We ran DFT-PBE on TaNbSe5 (Pm) and found that its first-shell ⟨d⟩ at the Se site is 2.676 Å.
When SnPtSe4 (P2/m) is calculated with PBE+D3(BJ), the first-shell ⟨d⟩ at the Se site is 2.616 Å.